{"formula": "La2IrAuC", "sg": "P4/mmm", "xc": "HSE06 hybrid DFT", "computed band gap Eg [eV]": 0.00}
{"formula": "Au4In4Sr3", "sg": "Immm", "xc": "r2SCAN meta-GGA", "bulk modulus B [GPa]": 60}
{"formula": "NiSc4Zr", "sg": "P4/mmm", "xc": "r2SCAN meta-GGA", "C11 [GPa]": 129, "C12 [GPa]": 27.0, "C13 [GPa]": 54.9, "C33 [GPa]": 85.8, "C44 [GPa]": 41.4, "C66 [GPa]": 17.0}
{"formula": "Cd3ZnBr8", "sg": "R-3m", "xc": "r2SCAN+rVV10", "electron DOS effective mass [m_0]": 0.28, "Nc at 300 K [cm⁻³]": 3.8e+18, "energy of the next conduction band above the lowest one [eV]": 0.30, "valence-band hole effective mass [m_0]": 1.9, "density of states effective mass of holes [m_0]": 9.8, "effective density of states at the valence band edge at 300 K [cm⁻³]": 7.7e+20}
{"formula": "La2Ru5B4", "sg": "Fmmm", "xc": "r2SCAN meta-GGA", "C44 [GPa]": 59.8, "C55 [GPa]": 74.2, "C66 [GPa]": 60.7}
{"formula": "O8Te2TlY", "sg": "C2/c", "xc": "r2SCAN meta-GGA", "Tl 6s orbital occupancy per atom": 1.9, "occupied Tl 6s band center relative to the valence band maximum [eV]": -2.13, "Tl 6p orbital occupancy per atom": 0.5, "occupied Tl 6p band center relative to the valence band maximum [eV]": -3.06, "Y 4d orbital occupancy per atom": 1.1, "occupied Y 4d band center relative to the valence band maximum [eV]": -3.63}
{"formula": "calcite-type manganese(II) carbonate", "xc": "HSE06 hybrid DFT", "maximum absolute site-projected moment within Mn spheres [Bohr magnetons]": 4.32, "experiment": "ordered moment 5 μB (calcite, for Mn)"}
{"formula": "AgCa3Sn2", "sg": "Pnma", "case": "tin-119 Mössbauer spectra", "xc": "r2SCAN meta-GGA", "average Mössbauer isomer shift (IS) referenced to CaSnO3 or SnO2 [mm/s]": 1.92}
{"formula": "Ba3Sc2(PO4)4", "sg": "P21/c", "xc": "r2SCAN meta-GGA", "effective mass of electrons [m_0]": 17.00}
{"formula": "Hf(SO4)2·4H2O", "sg": "Fddd", "xc": "r2SCAN+rVV10", "C11 [GPa]": 71.6, "C12 [GPa]": 58.4, "C13 [GPa]": 37.8, "C22 [GPa]": 210, "C23 [GPa]": 75.6, "C33 [GPa]": 157}
{"formula": "TaNb2Se4S2", "sg": "Cm", "xc": "r2SCAN+rVV10", "PDOS(EF) of tantalum 5d orbitals per eV per atom of Ta": 0.62, "PDOS(EF) of niobium 4d orbitals per eV per atom of Nb": 0.31, "PDOS(EF) of selenium 4p orbitals per eV per atom of Se": 0.062, "PDOS(EF) of sulfur 3p orbitals per eV per atom of S": 0.067}
{"formula": "AgNi3Si4Y2", "sg": "P-4m2", "xc": "r2SCAN meta-GGA", "bulk modulus B [GPa]": 139}